First-principles data

[r2SCAN on r2SCAN+rVV10 geometries] amorphous Al2O3 with 7.2 F per nm², surface Al atom (bonded to F and 3 O, and to 2 F of the adsorbate; 3.4 Å below the adsorbate-free surface's top heavy atom) beside intact adsorbed SiF4, coverage 0.90 per nm² (remark: one small patch, and a learned potential made the glass; the surface is metastable, as it has a lower form; at best metastable, as a reacted form is lower; a bond of the surface opens): Bader effective charge of aluminum in the ground state = 2.53 e, Bader charge of Al with the core hole (hole charge included) = 3.04 e